First-principles data

TS of the silylation TaI5(g) + SiH2Cl2(g) → Ta(SiHCl2)I4(g) + HI(g), singlet pathway
functional: ωB97X-D3(BJ)
bond-breaking Ta···I distance: 3.47 Å
Mayer bond index of the breaking Ta···I bond: 0.36
bond-breaking H···Si distance: 1.93 Å
Mayer bond index of the breaking H···Si bond: 0.14
forming Ta–Si bond length: 2.65 Å
MBO(Ta···Si) for the bond being formed: 0.76

insertion reaction TaI5 + SiCl2 → Ta(SiCl2I)I4 in the gas phase
functional: ωB97X-D3(BJ)
d(Ta-I) for the reacting bond of reactant 1: 2.61 Å
Ta–I Mayer bond order in the first reactant (reacting bond): 1.26
Hirshfeld partial charge on the Ta atom of the first reactant: 0.34 e

gas-phase protonolysis TS for TaI5 + N2H4 → Ta(NH2NH)I4 + HI, reaction step 1 of 2 on the singlet potential energy surface
functional: ωB97X-D3(BJ)
r_Ta–I (bond cleaved in the reaction): 3.91 Å
Mayer bond order of the Ta–I bond broken in the reaction: 0.21
r_H–N (bond cleaved in the reaction): 1.05 Å
Mayer bond order of the H–N bond broken in the reaction: 0.83
Ta-N bond distance (bond that forms during the reaction): 2.20 Å
tantalum-nitrogen bond order from Mayer analysis for the bond that the reaction forms: 1.18